* Cu$_2$HgPbS$_4$ in I$\bar{4}$2m, +1% biaxial strain in the (001) plane: DFT (PBEsol) lowest zone-center optical phonon frequency (negative if imaginary) 47.36 cm^-1
* Ag$_2$ZnCl$_4$ in I$\bar{4}$2m: PET-OMat-S (machine-learned potential) volume 29.1 A^3/atom
* NbInPb in Cmcm: BEEF-vdW near-Fermi-level density of states (DOS, window half-width ≈ 0.2 eV) 0.445 states/eV per atom
* AgCuHgSnTe$_4$ in I$\bar{4}$, at 8 GPa: DFT-LDA volume 27.3 A^3/atom
* Be$_2$Zn$_3$S$_4$Se in I$\bar{4}$m2, +3.6% shear strain between [100] and [001]: r2SCAN meta-GGA lowest zone-center optical phonon frequency (negative if imaginary) 73.87 cm^-1, average ε$_∞$ 5.380, orientationally averaged refractive index in the long-wavelength limit 2.319
* SnGe$_7$C$_2$ in I$\bar{4}$m2, -1% biaxial strain in the (100) plane: r2SCAN meta-GGA (remark: doubtful) near-Fermi-level density of states (DOS, window half-width ≈ 0.2 eV) 0.150 states/eV per atom
* ZrTiSi$_2$ in Pmc2$_1$: DFT-LDA near-Fermi-level density of states (DOS, window half-width ≈ 0.2 eV) 0.315 states/eV per atom
* Zn5Hg2S6Se in Imm2: r2SCAN meta-GGA ΔE$_f$ -0.75 eV atom⁻¹